Simulation summary

1. As10Ga15Ge2Sb3 (Cm, no. 8), close pair: DFT-LDA (remark: doubtful) E_int of the pair (< 0 for attraction) 0.124 eV